amorphous HfO2, reaction Hf-O + NH3 → Hf-NH2 + H-O of one molecule with one Hf-O bond, at one 2.04 Å bond picked as typical, with the attacked Hf bonded to 6 O, and the leaving O to 3 Hf at angles of 103° and 140° to the bond; rev-vdW-DF2 on r2SCAN+rVV10 geometries (remark: the same calculation in r2SCAN+rVV10 missed its lab check on reaction energies; a learned potential made the glass; other bonds change too; the search is unsure in glasses with a metal; the attacked bond doesn't fully break; counted from a lower form of the glass); ΔE_r with respect to the isolated gas molecule and the empty glass host (exothermic if < 0): 1.59 eV